First-principles data

Within PBEsol on HSE06 geometries, an N dangling bond (backed by two Si and one Ga) (charge +1; 1.3 Å into the amorphous Si3N4 from the interface at the Ga face (0001) of GaN; nearest its centre are N at 0.0 Å, Si at 1.7 Å and Si at 1.8 Å) in a stack of Si3N4 on the polar faces of GaN (remark: atoms' shifts narrowly missed their lab check; one small model of the interface; includes a wider rearrangement of the stack) is found to have an initial-state N 1s XPS shift produced by the defect at a single atomic site 3.2 Å from its center of 0.62 eV, an initial-state Ga 2p XPS shift produced by the defect at a single atomic site 3.4 Å from its center of 0.14 eV, an initial-state Si 2p XPS shift produced by the defect at a single atomic site 3.5 Å from its center of 0.14 eV and an initial-state N 1s XPS shift produced by the defect at a single atomic site 3.5 Å from its center of 0.43 eV. An N vacancy (charge +1; 2.7 Å into the amorphous Si2N2O from the interface; nearest its centre are O at 0.7 Å, Si at 1.9 Å and Si at 1.9 Å) in a stack of Si2N2O/Si(001) interface was studied in PBEsol on HSE06 geometries (remark: atoms' shifts narrowly missed their lab check; one small model of the interface; atoms move off their sites), where its initial-state N 1s XPS shift produced by the defect at a single atomic site 2.8 Å from its center equals 0.71 eV, its mean initial-state N 1s core-electron binding energy shift (ΔCEBE) induced by the defect on 2 atoms lying 2.9 Å from its centre equals 0.61 eV, its initial-state N 1s XPS shift produced by the defect at a single atomic site 3.1 Å from its center equals 0.41 eV, its initial-state O 1s XPS shift produced by the defect at a single atomic site 3.1 Å from its center equals 0.01 eV, its initial-state O 1s XPS shift produced by the defect at a single atomic site 3.2 Å from its center equals 0.29 eV and its initial-state Si 2p XPS shift produced by the defect at a single atomic site 3.2 Å from its center equals -0.24 eV.